Q: What does r2SCAN+rVV10 give for a surface O atom (bonded to H and 2 Al, and to In of the adsorbate; donating 2 H bonds to O; level with the adsorbate-free surface's top heavy atom; one of 2 alike) beside intact adsorbed InCl3 on hydroxylated α-Al₂O₃(0001) (15.3 bridging OH/nm²) (coverage 0.73 per nm²)?
A: The bond distance R(O–H) is 0.98 Å, the length of the shortest oxygen–aluminum bond is 1.86 Å, the largest bond length d(O–Al) is 1.99 Å, the distance from surface O to the bonded In atom of the adsorbate is 2.28 Å and the shortest donated H···O hydrogen-bond length is 2.09 Å.

Task: estimate the r2SCAN+rVV10 result for an O atom (in C2H8AlHfO3; bonded to H, Al and Hf) of the adsorbed product of the step Hf-O-H* + AlMe3 → Hf-O-AlMe2* + CH4 (earlier: HfCl4 binds at O-H and loses Cl as HCl, then H2O replaces the grafted group's Cl with OH, releasing HCl (three times)) on α-cristobalite SiO2(101) with 4.9 single silanols per nm² (coverage 0.61 per nm²) (remark: the product may have lower forms).
Answer: bond distance R(O–H) 0.96 Å, bond distance R(O–Al) 1.91 Å, bond distance R(O–Hf) 2.07 Å and z coordinate relative to the highest non-hydrogen atom of the slab without adsorbate 2.6 Å